Computed values

Compound; Space group; Theory; Remark; Result; experiment
Ba2YCu3O7 (Y-123); Pmmm, no. 47; r2SCAN, harmonic; the same as without the splitting, since it is a metal in r²SCAN; highest phonon at Γ with LO-TO splitting 576 cm⁻¹; -
1T-TiSe2; P-3m1; OFR2; the same as without the splitting, since it is a metal in OFR2; highest phonon at Γ with LO-TO splitting 302 cm⁻¹; -
K3SbS4; Cmc21; PBE0; -; highest phonon at Γ with LO-TO splitting 401 cm⁻¹; -
BaFe12O19; P63/mmc; PBE+U; -; highest phonon at Γ with LO-TO splitting 665 cm⁻¹; -
beta-silver(I) molybdate; -; DFT (LDA); -; highest phonon at Γ with LO-TO splitting 846 cm⁻¹; -
diamond cubic silicon; Fd-3m, no. 227; RPBE; -; highest phonon at Γ with LO-TO splitting 499 cm⁻¹; zone-centre LO phonon = 520 cm⁻¹ (diamond, degenerate with TO, Raman)
galena (PbS); Fm-3m; r2SCANh; -; "highest phonon at Γ with LO-TO splitting 229 cm⁻¹; LO phonon at Γ 229 cm⁻¹"; zone-centre LO phonon = 212 cm⁻¹ (single crystal, 298 K, infrared reflectivity oscillator fit)
cesium hexaiodostannate double perovskite; -; PBE0; -; highest phonon at Γ with LO-TO splitting 179 cm⁻¹; -
KNb3O8 (potassium triniobate); Cmcm, no. 63; PBE0; -; highest phonon at Γ with LO-TO splitting 1031 cm⁻¹; -
chalcopyrite-type ZGP; -; PBEsol, harmonic, on the crystal relaxed again in that; -; highest phonon at Γ with LO-TO splitting 393 cm⁻¹; -
SrFe2As2 (Sr-122); I4/mmm, no. 139; PBE+U; -; highest phonon at Γ with LO-TO splitting 244 cm⁻¹; -
zircon-type ytterbium orthophosphate; -; DFT (LDA); the same as without the splitting, since it is a metal in LDA; highest phonon at Γ with LO-TO splitting 1059 cm⁻¹; -
rock salt rubidium iodide; Fm-3m, no. 225; PBE0; -; "highest phonon at Γ with LO-TO splitting 97.1 cm⁻¹; LO phonon at Γ 97.1 cm⁻¹"; zone-centre LO phonon = 106 cm⁻¹ (at 77 or 295 K)
greenockite (cadmium sulphide); -; B3LYP; -; highest phonon at Γ with LO-TO splitting 287 cm⁻¹; zone-centre LO phonon = 319 cm⁻¹ (wurtzite, infrared lattice spectra)
rutile MgF2; P42/mnm; r2SCAN0; -; highest phonon at Γ with LO-TO splitting 639 cm⁻¹; -
LiTi2O4 spinel; -; RPBE; the same as without the splitting, since it is a metal in RPBE; highest phonon at Γ with LO-TO splitting 606 cm⁻¹; -